First-principles data

formula & space group & system & theory & (10-10) out-of-plane strain [%] \\
\hline
indium aluminum nitride (InAlN2) & R3m & (10-10) biaxial strain, ε = +1.5% & r²SCAN & -1.105 \\
zinc germanium nitride & R-3m & (10-10) biaxial strain, ε = +2% & r²SCAN & -1.012 \\
rhombohedral aluminum carbide & - & (10-10) biaxial strain, ε = +1% & r²SCAN & -0.488 \\
MgCdHg3S5 & R3m & -3% biaxial strain in the (10-10) plane & r²SCAN & 3.461 \\
intermetallic Pd2CuSn4 & R-3m & (10-10) biaxial strain, ε = +0.8% & r²SCAN & -0.966 \\
BeHg2ZnTe4 & R3m & -1.2% biaxial strain in the (10-10) plane & r²SCAN & 1.163 \\
delafossite copper aluminum oxide & R-3m & (10-10) biaxial strain, ε = +1.5% & r²SCAN & -0.774 \\
intermetallic NiPt & R-3m & (10-10) biaxial strain, ε = +1.5% & r²SCAN & -1.152 \\
Ti6SeO5 & P-62m & (10-10) biaxial strain, ε = +2% & r²SCAN & -1.246 \\
CdAl4As4S & R3m & (10-10) biaxial strain, ε = -0.5% & GGA-PBEsol & 0.378 \\
Zn2Ga2O5 & R3m & -3% biaxial strain in the (10-10) plane & HSE & 3.711 \\
delafossite PdCoO2 & R-3m & +1.6% biaxial strain in the (10-10) plane & r²SCAN & -1.287 \\
Mg2Cd3S4Se & R3m & (10-10) biaxial strain, ε = +0.75% & HSE & -0.761 \\
MgCd2Zn2O5 & R3m & +2% biaxial strain in the (10-10) plane & HSE & -2.228 \\
gallium aluminum nitride (GaAlN2) & R3m & (10-10) biaxial strain, ε = +2% & r²SCAN & -1.176 \\
Al5P3Sb2 & R3m & -4.5% biaxial strain in the (10-10) plane & r²SCAN & 3.214 \\